r2SCAN ΔSCF gives boron at the carbon position paired with chlorine at the carbon position in 4H-SiC (4H polytype, charge -2, on the C site with 4 Si at 1.88 to 1.90 Å and the C site with 4 Si at 1.89 Å, atom: Cl with 4 Si at 2.17 to 2.62 Å, part of the defect) (remark: such values missed their lab check, which had only other elements) a Cl 2p XPS chemical shift vs. Cl on the C site (q = +3) of -2.99 eV, an initial-state term of ΔEB(Cl 2p) (reference: Cl on the C site, defect charge +3) of -3.06 eV and a final-state component of the Cl 2p CLS (vs. Cl_C with q = +3) of 0.07 eV.